{"compound": "AlRu", "space_group": "Pm-3m", "system": "under hydrostatic tension", "method": "DFT-r2SCAN", "remark": "run without spin, though a magnetic state lies lower at the highest stress", "d(Ru–Al) of the most stretched bond at mean linear strain ε = 0% [Å]": 2.582, "d(Ru–Al) of the most stretched bond at mean linear strain ε = 0.8% [Å]": 2.602, "d(Ru–Al) of the most stretched bond at mean linear strain ε = 2% [Å]": 2.633, "d(Ru–Al) of the most stretched bond at mean linear strain ε = 4% [Å]": 2.685, "d(Ru–Al) of the most stretched bond at mean linear strain ε = 6% [Å]": 2.736, "d(Ru–Al) of the most stretched bond at mean linear strain ε = 8% [Å]": 2.788}